Computed values

Task: estimate the r²SCAN result for sodium octafluorotantalate in C2/c (+1% biaxial strain in the (100) plane).
Answer: calculated bandgap 5.54 eV

Task: estimate the HSE result for NiTi in P-3 (+1.12% shear strain between [0001] and [1-100]).
Answer: calculated bandgap 0.00 eV
Experiment gives unstrained NiTi (austenite, Pm-3m) a band gap of 0 eV (metallic, no gap).

Q: What does HSE give for Hg3MgSe2Te2 in Cmm2?
A: The calculated bandgap is 0.64 eV.

Task: estimate the SG4 result for WSbBi in I4/mmm (+0.8% uniaxial strain along [001]).
Answer: calculated bandgap 0.00 eV